Computed values

Q: What does ωB97X-D3(BJ) give for the product complex of the gas-phase reaction Ru(dmpd)2 + Si(NH2)4 → Ru(dmpd)(NH2) + Si(NH2)3(CH(C(CH2)(CH3))2) (singlet; second reactant: a molecular model of an amino group; surface modeled: silicon nitride; dmpd: 2,4-dimethylpentadienyl)?
A: The MBO of the extra Ru–Si bond between the two reactants is 0.21 and the net charge of the first reactant fragment from Hirshfeld population analysis is 0.00 e.